YVO4 (I41/amd, No. 141), temperature: 600
functional: PBEsol
lattice thermal conductivity along the most conductive direction at 600 K from the Boltzmann transport equation with PBEsol: 5.27 W/(m K)
PBEsol-BTE mean phonon thermal conductivity at 600 K neglecting phonon-isotope scattering: 4.21 W/(m K)
proportion of heat-carrying phonon scattering caused by 4-phonon interactions at 600 K (Peierls-Boltzmann equation, DFT-PBEsol): 15.4 %
MFP above which phonons contribute half of κL at 600 K from the Boltzmann transport equation with PBEsol: 10.0 nm
lattice thermal conductivity along the a axis at 600 K from the Boltzmann transport equation with the PBEsol functional: 3.68 W/(m K)
PBEsol phonon thermal conductivity in the b direction at 600 K from Boltzmann transport theory: 3.68 W/(m K)

Cu2Sc2O5 (Pna21, No. 33)
functional: r²SCAN+U
net magnetic moment μ: 0.0 μB/atom

KHo2CuSe4 (Cmcm), (130) surface
functional: r2SCAN
remark: 4f levels left out
valence band maximum below the vacuum level: 4.5 eV

Mg4CuIn3 (P4/mmm, No. 123)
functional: r2SCAN
net magnetic moment μ: 0.0 μB/atom

Bi4Ta2O11 (P-1, No. 2)
functional: r²SCANh
calculated direct band gap: 4.09 eV
bandgap calculated with spin–orbit coupling (SOC): 3.67 eV
crystal density: 9.26 g cm⁻³
energy relative to competing phases: 0 meV/atom
measured: Bi4Ta2O11 (phase not stated): density 9.306 g/cm³ (from XRD lattice parameters)

Nb2RuB2 (P4/mnc, No. 128), compare: mixture
functional: LDA against the same mixture relaxed again
LDA energy relative to the mixture of competing phases: 32 meV/atom

TlBS2 (R-3m, No. 166)
functional: r2SCAN
bulk modulus: 22 GPa

CaIn2P2(20-21) surface (P63/mmc, No. 194)
functional: r²SCAN+rVV10
remark: may be polar
surface energy: 1.0 J/m2